Calculated properties

* calcium bismuthide [P$\bar{3}$m1, trigonal]: PBEsol wavenumber of the lowest-lying optical phonon at the Brillouin zone centre (negative if imaginary) 60.21 cm^-1